Simulation summary

O_i near a-Al2O3 on β-Ga2O3(-201), 0.7 Å into the β-Ga2O3 from interface 1, bonded to 3 Ga at charge +1, bonded to 3 Ga at charge -2, Fermi level at the VBM of β-Ga2O3, against O2 molecules | r²SCAN (remark: one site in one model; its depth differs with its charge; not checked against measurements) | ΔEf, charge state -1 4.53 eV